First-principles data

AlN (P63mc) with O on 1.39% of the N sites (6.7×10²⁰ cm⁻³), periodic array of neutral dopants, at the undoped r2SCAN lattice, no spin-orbit coupling / LAK on r2SCAN geometries (remark: the same calculation in HSE06 missed its lab check) / computed change in the band gap (undoped host with as many electrons in jellium) -0.022 eV